Simulation summary

Ba2O6ScTa (#123)
functional: PBE
remark: doubtful
direction-averaged hole mass mh (harmonic mean): 1.624 m_e

BaAg2SnS4 (I222), +6.75% shear strain between [100] and [010]
functional: PBE
direction-averaged hole mass mh (harmonic mean): 0.478 m_e
strain energy per atom: 5.505 meV per atom
τ: 0.996 GPa

Ge2Sc2Se5, 2D sheet, biaxial in-plane strain ε = +2%
functional: PBE
remark: doubtful
direction-averaged hole mass mh (harmonic mean): 0.390 m_e

InN3Sc2 (#164), +2% equibiaxial strain in (10-10)
functional: r²SCAN+D3(BJ)
direction-averaged hole mass mh (harmonic mean): 0.437 m_e